Q: What does LDA give for monoclinic CaBiSe$_3$ (calcium bismuth selenide) in C2/m, monoclinic?
A: The electron band mass is 0.38 m0.

Task: estimate the HSE06 result for cubic intermetallic TiTaNbIr in F-43m, cubic (remark: without LO-TO splitting).
Answer: top zone-centre optical mode 257 cm^-1

Q: What does r2SCAN give for orthorhombic RbCa$_2$Cl$_5$ (rubidium calcium chloride) in Immm, orthorhombic (at 6 GPa)?
A: The calculated minimum direct energy gap is 5.026 eV.

Task: estimate the r2SCAN result for cubic intermetallic NiIn$_4$ in Pm-3m, cubic.
Answer: density ρ 7.045 g/cc, average nearest-neighbor distance ⟨d$_{NN}$⟩ 2.686 Å, a 4.961 Å and mean bond length between the Ni site and its 6 nearest neighbours 2.480 Å

Task: estimate the PBEsol result for tetragonal TiRu$_3$C$_2$N$_2$ in I4/mmm, tetragonal.
Answer: lowest zone-center optical phonon frequency (negative if imaginary) -224.7 cm^-1

Task: estimate the GW (G0W0@PBEsol) result for triclinic Cs$_2$Bi$_2$O$_5$ (cesium bismuth oxide) in P1, triclinic.
Answer: calculated bandgap energy 2.88 eV

Q: What does Stillinger-Weber (force field) give for tetragonal ordered Cd$_{0.25}$Hg$_{0.25}$Zn$_{0.5}$Te in P-42m, tetragonal?
A: The single-crystal elastic constant C44 is 19.75 GPa, the highest Γ-point phonon frequency of the simulation cell is 260.9 cm^-1, the Poisson's ratio (Voigt–Reuss–Hill average) is 0.329, the longitudinal wave speed c$_L$ in a polycrystal is 3.353 km/s, the transverse elastic wave velocity in the polycrystal is 1.692 km/s and the θ$_D$ from elastic constants is 179.8 K.

Q: What does MACE-MPA-0 (machine-learned potential) give for triclinic ordered CdAl$_{0.75}$Ga$_{0.25}$AsO in P1, triclinic?
A: The atomic volume is 19.5 Å^3/atom.

Q: What does LDA give for tetragonal Bi$_2$O$_2$Se in I4/mmm, tetragonal?
A: The lowest zone-center optical phonon frequency (negative if imaginary) is 61.19 cm^-1.

Task: estimate the r2SCAN result for monoclinic Na$_2$LaBiS$_4$ (sodium lanthanum bismuth sulfide) in P2/m, monoclinic.
Answer: mean interatomic distance between sulfur and its 6 nearest neighbouring atoms 2.914 Å

Q: What does PET-OMat-S (machine-learned potential) give for tetragonal Sc$_4$Zr$_2$Cr$_2$ON in I4/mmm, tetragonal (remark: without LO-TO splitting)?
A: The top zone-centre optical mode is 474 cm^-1.

Q: What does r2SCAN give for rhombohedral CaLaAsSe in R3m, rhombohedral?
A: The atomic volume is 28.4 Å^3/atom.

Q: What does N12 give for monoclinic Li$_2$HgSiS$_3$Se in Cm, monoclinic (remark: doubtful: it includes the strain energy of another functional's geometry)?
A: The ΔH$_f$ is -0.76 eV/atom.

Task: estimate the HSE06 result for Ba2GeTe2F2 in P-4m2.
Answer: ΔH$_f$ -2.25 eV/atom

Q: What does HSE06 give for tetragonal ordered In$_{0.5}$Al$_{0.5}$Au in P4/mmm, tetragonal (remark: without LO-TO splitting)?
A: The top zone-centre optical mode is 177 cm^-1.

Task: estimate the HSEsol result for monoclinic Cu$_2$S (copper sulfide) in C2/m, monoclinic.
Answer: calculated bandgap energy 0.55 eV
When Cu2S (phase not stated) is measured, the band gap is 1.2 eV.

Task: estimate the PBEsol result for monoclinic Na$_2$BiInS$_4$ (sodium bismuth indium sulfide) in P2/m, monoclinic.
Answer: lowest zone-center optical phonon frequency (negative if imaginary) 61.54 cm^-1, average electronic part of the relative permittivity 7.377 and isotropically averaged refractive index n(λ → ∞) 2.716

Task: estimate the r2SCAN+rVV10 result for tetragonal intermetallic Ta$_2$W$_2$Co in I4/mmm, tetragonal (remark: not the ground state).
Answer: ΔH$_f$ -0.10 eV/atom

Task: estimate the r2SCAN50 result for rhombohedral Sr$_2$AuO$_2$I in R-3m, rhombohedral.
Answer: calculated bandgap energy 5.97 eV

Task: estimate the PBEsol result for TaNb2 in Cmmm.
Answer: bulk modulus B 191 GPa

Task: estimate the MACE-MPA-0 (machine-learned potential) result for tetragonal intermetallic Ti$_2$MoPt in P4/mmm, tetragonal.
Answer: atomic volume 15.8 Å^3/atom

Q: What does HSE06 give for PtSnSeS2 in C2/m?
A: The calculated bandgap energy is 2.00 eV.

Task: estimate the r2SCAN result for orthorhombic intermetallic WCoCu in Imm2, orthorhombic.
Answer: ΔH$_f$ 0.27 eV/atom

Q: What does PBEsol give for ZrO2 in Pca21 (-0.5% biaxial strain in the (010) plane) (remark: without LO-TO splitting)?
A: The top zone-centre optical mode is 713 cm^-1.
Experiment gives unstrained ZrO2 (monoclinic, P21/c) a highest zone-centre phonon of 757 cm⁻¹ (highest Raman-active mode, Raman spectroscopy).